r2SCAN+rVV10 run on In2F3 (space group C2/m) finished: B_0 = 40 GPa
r2SCAN run on Mg-Zr compound MgZr3 (space group Pm-3n) finished: B_0 = 82 GPa
r2SCAN run on Cd1 In1 P1 Se1 (space group R3m) finished: B_0 = 59 GPa
r2SCAN run on cobalt chromium oxide CoCrO4 (space group Cmcm) finished: B_0 = 84 GPa
r2SCAN run on yttrium titanium nitride Y2TiN3 (space group I4/mmm) finished: B_0 = 181 GPa
r2SCAN run on Sc4 Si1 Te3 (space group P2/c) finished: B_0 = 67 GPa
r2SCAN run on Na2 O3 Te1 (space group P21/c) finished: B_0 = 40 GPa
r2SCAN run on Ho2Ga3Si (space group P6/mmm) finished: B_0 = 92 GPa
PBEsol run on Zr-Cu-In compound Zr5CuIn3 (space group P63/mcm) finished: B_0 = 110 GPa
r2SCAN run on Mg-Fe-Al compound Mg2Fe3Al (space group R-3m) finished: B_0 = 91 GPa
r2SCAN+rVV10 run on Ga4 Hg1 Sb4 Te1 (space group Cm) finished: B_0 = 52 GPa
r2SCAN run on sodium iron arsenide NaFe4As12 (space group Im-3) finished: B_0 = 105 GPa